Computed values

## hydroxylated β-Ga2O3(010) (5.8 terminal OH/nm², 5.8 bridging OH/nm²), surface Ga atom (bonded to 5 O, and to O of the adsorbate; 1.7 Å below the adsorbate-free surface's top heavy atom) beside the adsorbed product of the step O-H* + AlMe2(OiPr) → O-AlMe(OiPr)* + CH4, coverage 0.73 per nm²
r²SCAN+rVV10 results
remark: the product may have lower forms
smallest bonded Ga–O distance: 1.92 angstrom
Ga-O bond length (max): 2.06 angstrom
interatomic distance of the Ga-O bond (substrate to adsorbate): 2.14 angstrom